## gaseous InC9H19O2, the monomer of In2(C5H9O2)2(Et)4 (C5H9O2 has SMILES [O-]CC1CCCO1), from the crystal with space group P21/c, 4 formula units per primitive cell, hypothetical packing copied from the Al analogue
rev-vdW-DF2 results
dipole moment: 3.95 D

## an isolated pair of neutral Te and Au atoms, lowest electronic state found, positive if the Au end is positive
scalar-relativistic r2SCAN results
dipole moment (0.9 Å apart): 6.66 D
dipole moment (1 Å apart): -2.33 D
dipole moment (1.1 Å apart): -1.37 D
dipole moment (1.2 Å apart): -0.49 D
dipole moment (1.3 Å apart): -0.20 D
dipole moment (1.4 Å apart): 0.41 D

## gaseous ZnEt2, name: diethylzinc (DEZ)
ωB97M-V without VV10//ωB97X-D3(BJ) results
dipole moment: 0.20 D

## gaseous Zn(C10H18NO)2 (C10H18NO has SMILES CCC(CC)N=C(C)C=C(C)[O-]), from the crystal with space group P21/c, 4 formula units per primitive cell
rev-vdW-DF2 results
dipole moment: 2.87 D
mean Zn-O bond length: 1.966 Å
mean Zn-N bond length: 1.994 Å

## gaseous Ni(dmamp)2, dmamp: 1-dimethylamino-2-methyl-2-propoxo
PBE0-D3(BJ) results
remark: a ground state's spin is unsure
dipole moment: 0.21 D
HOMO energy: -5.30 eV
theoretical HOMO-LUMO gap: 5.03 eV
zero-point energy: 1057.6 kJ/mol
standard entropy at 298 K: 588 J/(mol K)
harmonic wavenumber of the strongest infrared band: 3017 cm-1

## gaseous Cu(CH3N(CH2)CH2CH(CH3)O)(dmap), dmap: 1-dimethylamino-2-propoxide
ωB97X-D3(BJ) results
dipole moment: 1.67 D

## gaseous AlMe2(CF3), name: dimethyl(trifluoromethyl)aluminium
ωB97M-V without VV10//ωB97X-D3(BJ) results
dipole moment: 3.31 D

## gaseous In(C6H14NS)2Cl (C6H14NS has SMILES CN(C)CC(C)(C)[S-]), from the crystal with space group P212121, 4 formula units per primitive cell
rev-vdW-DF2 results
dipole moment: 1.58 D
mean In-Cl bond length: 2.438 Å
mean In-S bond length: 2.452 Å
mean In-N bond length: 2.498 Å